Formula  Symmetry  System  Theory  Remark  Largest local magnetic moment on any atom [μ_B]  Minimum atomic magnetic moment m_min (negative when opposite to the largest moment) [μ_B]  Σμ_i over all atoms in the 45-atom cell [μ_B]
orthorhombic TiSi₂  Cmcm  freestanding NW (wire axis ∥ [001], D = 1.51 nm), 45 atoms per repeat, as Ti15Si30  r2SCAN  magnetic here, unlike the bulk, perhaps spuriously  0.38  -0.06  0.81